## α-cristobalite SiO2(101) with 4.9 single silanols per nm², band of the Hf-O stretch of OH bonded to Ga and Hf (mixed with the skeletal bend at Ga bonded to two C and two O; one mode per cell) at the reacting site after the step Hf-O-H* + GaMe3 → Hf-O-GaMe2* + CH4 (earlier: HfCl4 binds at O-H and loses Cl as HCl, then H2O replaces the grafted group's Cl with OH, releasing HCl (three times)), 1.6 nm² cell
DFT-PBEsol results
remark: such values missed their lab check in r2SCAN+rVV10; the product may have lower forms
harmonic frequency: 552 cm^-1